First-principles data

Within DSH, tetragonal scheelite BiVO₄ (space group I4₁/a, no. 88) ((001) biaxial strain, ε = -0.8%) is found to have a calculated band gap of 4.03 eV. AlB₅N₆ (space group P3m1, no. 156) (at 9 GPa) was studied in PBE0@PBE, where its calculated band gap equals 5.18 eV. Within HSE06+D3(BJ), HfPt₂Se₃Te₃ (space group P3m1, no. 156) is found to have a calculated band gap of 0.00 eV. TiBi2FeO6 (space group R3) was studied in DFT (PBEsol), where its calculated band gap equals 0.00 eV.